## interstitial H near the interface of SiO2 on the polar faces of 4H-SiC, 7.0 Å into the 4H-SiC from interface 2, the C face, (000-1), of 4H-SiC against SiO2, bonded to 1 C + 1 Si at charge +1, bonded to 4 Si at charge -1, Fermi level at the VBM of 4H-SiC, against H2 molecules
HISS results
remark: one site in one model; not checked against measurements
formation energy (q = +1): 0.35 eV
formation energy (q = 0): 3.26 eV
formation energy (q = -1): 4.63 eV